Compound & Symmetry & Case & Theory & Remark & Surface energy γ [J m⁻²] \\
\hline
Al16 Li16 S2 Se37 Zn8 & P1, No. 1 & (011) surface & r2SCAN+rVV10 & may be polar & 0.72 \\
Ba1 Ca1 O4 Si1 & P3, No. 143 & (0001) surface & DFT (r2SCAN) & may be polar & 1.64 \\
Gd$_{2}$Ti$_{2}$O$_{7}$ pyrochlore & - & (331) surface & DFT (r2SCAN) & - & 1.17 \\
Mg2 Te3 Zn1 & Cmc2$_{1}$, No. 36 & (010) surface & DFT (r2SCAN) & - & 0.32 \\